- TiCoSi [P-62m]: r2SCAN meta-GGA maximum local magnetic moment 0.92 μB, net magnetization 0.00 T, Fermi-level spin polarization magnitude 0.0 %, energy by which FM order is favored over the best competing order -30 meV per magnetic atom
- Cs₃AuPb₂Ge₂ [Pmmn, #59]: r2SCAN+rVV10 calculated density 6.18 g/cm³, signed distance to the hull of all other phases (positive above) 26 meV atom⁻¹, cohesive energy 2.89 eV/atom
- Ba4TiSnO8 [Cmmm]: r2SCAN meta-GGA computed band-gap energy 3.43 eV
- Sr₂BC₂N₂(CN) [P1, #1]: r2SCAN meta-GGA ion-clamped dielectric constant (r²SCAN) 4.93
- CaNi₂Ge [P6₃/mmc, #194]: r2SCAN meta-GGA K_0 83 GPa
- Ti₄MoSi₂B [Fmmm, #69]: r2SCAN meta-GGA K_0 169 GPa
- MgOs2O6 [P21/c]: r2SCAN meta-GGA maximum local magnetic moment 0.43 μB, net magnetization 0.00 T, Fermi-level spin polarization magnitude 0.0 %, energy by which FM order is favored over the best competing order -21 meV per magnetic atom
- BeVN2 [P63mc]: r2SCAN meta-GGA computed band-gap energy 0.00 eV